First-principles data

uncovered Ru(0001) compared with a SiOCH surrogate, methylated amorphous SiO<sub>2</sub> carrying 2.8 Si-bound CH<sub>3</sub> and 1.4 OH per nm², initial uptake of bis(ethylcyclopentadienyl)ruthenium after the inhibitor butylamine (100 Pa; a full layer wherever it stays), gas-phase precursor at a pressure of 10 Pa by transition-state theory on optB88-vdW//r²SCAN+rVV10 (no better than guessing on published processes) (remark: r2SCAN+rVV10 missed its lab check on sticking probabilities; first steps on ideal surfaces, not a film's selectivity; one patch of a glass that a learned potential made; the limits are for a further step that takes 1 s or no time; the slab may have a lower form; this approach missed its lab check on selectivity; uptake on Ru(0001) is rough; uptake on SiOCH may be too high) -> log10 uptake-rate ratio, Ru(0001) over SiOCH, at 150 °C (lower bound) 8.4, upper limit of log10(R_Ru(0001)/R_SiOCH) for uptake at 150 °C 12.1